Calculations on TiVO4 [I-4m2] (started as I-4m2) with GGA-PBE yield a lattice constant a of 3.771 Å, a unit-cell edge length c of 9.576 Å, a mass density of 3.970 g/cm³, a mean NN distance of 1.929 Å and a shortest distance between vanadium and a neighbouring atom of 1.922 Å.
With HSE, we obtain for AlB3N4 [Pmm2] (at 8 GPa) a calculated Eg (direct) of 3.977 eV.
With r²SCAN, we obtain for Ti3Mn3InP [Amm2] (on the lattice of Ti3Mn3InAs) (remark: doubtful) an electronic density of states near the Fermi level (within about 0.2 eV) of 0.636 states/eV per atom, a spin polarisation in the vicinity of the Fermi level of -1.99 % and a largest local magnetic moment (spin contribution) of 3.230 Bohr magnetons.
With SevenNet-l3i5 (machine-learned potential), we obtain for KLaNb₂O₆ [P4/mmm, tetragonal] a G_VRH of 66.38 GPa, a VRH-averaged elastic modulus E of 175.8 GPa, a Hill-averaged Poisson ratio of 0.325, a longitudinal sound speed in the polycrystalline material of 6.754 km/s, a transverse sound velocity vt of the polycrystalline aggregate of 3.442 km/s and an elastic-constant Debye temperature TD of 480.7 K.